rhombohedral palladium zirconium fluoride PdZrF6 in #148, neutral zirconium vacancy (VZr), 32-atom cell, from the pure elements
functional: DFT (PBEsol)
defect formation enthalpy ΔHf: 13.47 eV